Computed values

formula  symmetry  case  theory  remark  result
ordered Al1.5Ga0.5O3  R-3, rhombohedral  neutral Ga vacancy (V_Ga), periodic cell with 40 atoms  PBE  -  total spin magnetic moment of the cell 3 Bohr magnetons; maximum atom-resolved spin moment 0.275 Bohr magnetons
La2Rh2Cd  P4/mbm  (100) surface, 3.8 Å film  PBEsol  -  work function φ 2.75 eV
Nb2W3S5Se5  Cm, monoclinic  -  r²SCAN  doubtful: it includes the strain energy of another functional's geometry  formation energy per atom -0.88 eV per atom
Y2Sc2InN5  I4/mmm  (110) surface, 9.5 Å film  PBE  -  electron affinity 2.67 eV